Computed values

* In4LaCa [Imm2, #44]: BEEF-vdW formation energy from the elements -0.42 eV atom⁻¹
* Sc2AsPSe6Te2 [P1, #1]: vdW-DF-cx (remark: doubtful: it includes the strain energy of another functional's geometry) formation energy from the elements -0.51 eV atom⁻¹